{"formula": "gaseous TeMe(NiPr2)⁻", "case": "doublet, in loosely held pieces, anion of: (diisopropylamido)(methyl)tellurium", "xc": "ωB97X-D3(BJ)", "Hirshfeld partial charge on tellurium [e]": -0.62, "Hirshfeld ρ_s(Te)": 0.00}